Calculated properties

When tetragonal Co3Fe (P4/mmm, no. 123) is calculated with GGA-PBEsol, the density of states within about 0.2 eV of the Fermi energy is 1.081 states/eV per atom, the mean carrier speed at the Fermi energy is 3.123 10⁵ m/s, the spin polarization ratio near the Fermi energy is -58.60 %, the maximum site-projected spin moment is 2.369 μB, the orientationally averaged unscreened plasma frequency is 6.545 eV and the free-carrier plasma energy in the ab plane is 6.714 eV.

We ran GGA-PBE on CoPtAl5 (Cm) (on the lattice of CoNiAl5) and found that its density of states within about 0.2 eV of the Fermi energy is 0.383 states/eV per atom.

When tetragonal RuHfSr2O6 (P4/mmm, no. 123) (-3% biaxial strain in the (110) plane) is calculated with GGA-PBE, the density of states within about 0.2 eV of the Fermi energy is 0.365 states/eV per atom, the spin polarization ratio near the Fermi energy is -9.60 %, the maximum site-projected spin moment is 0.521 μB and the mean in-plane stress σ∥ (positive = tensile) is -12.28 GPa.

We ran r2SCAN meta-GGA on orthorhombic IrNi3 (Pmm2, no. 25) and found that its density of states within about 0.2 eV of the Fermi energy is 1.352 states/eV per atom, its mean carrier speed at the Fermi energy is 2.275 10⁵ m/s, its spin polarization ratio near the Fermi energy is -56.35 % and its maximum site-projected spin moment is 0.835 μB.